DFT results

free-standing (001) slab of polar orthorhombic (Pca21) Hf₀.₅Zr₀.₅O₂ with 6 cation layers, polar axis c, Hf and Zr in alternate planes, at -3% biaxial strain, with 1 × (OH⁻ added on the positive face and H⁺ added on the negative face) per 25 Å² cell
functional: LDA on r2SCAN+rVV10 geometries
remark: not checked against measurements
surface energy (mean of both faces, relative to the equally strained crystal and free H2O at 0 K): 1.31 J/m2
energy relative to the bulk monoclinic (P21/c) phase without strain and free H2O at 0 K: 426.2 meV per cation
energy of the equally strained crystal that it was cut from relative to the bulk monoclinic (P21/c) phase without strain: 86.9 meV per cation

a free-standing (210) film of 3 cation layers cut from antipolar orthorhombic (Pbca) HfO2, indexed on a 10.0 × 5.2 × 5.0 Å cell, bare
functional: LDA on r2SCAN+rVV10 geometries
remark: not checked against measurements; it may have no barrier to the lower form; only metastable
surface energy (mean of both faces): 2.12 J/m2
energy relative to the bulk monoclinic (P21/c) phase: 1635.3 meV per cation
magnitude of the difference between its faces' vacuum levels: 0.04 eV

freestanding ZrO₂ membrane with (110) faces and 12 cation layers, derived from the monoclinic P21/c polymorph, bare
functional: r2SCAN on r2SCAN+rVV10 geometries
remark: not checked against measurements
surface energy (mean of both faces): 1.50 J/m2
energy relative to the bulk monoclinic (P21/c) phase: 299.7 meV per cation
magnitude of the difference between its faces' vacuum levels: 0.00 eV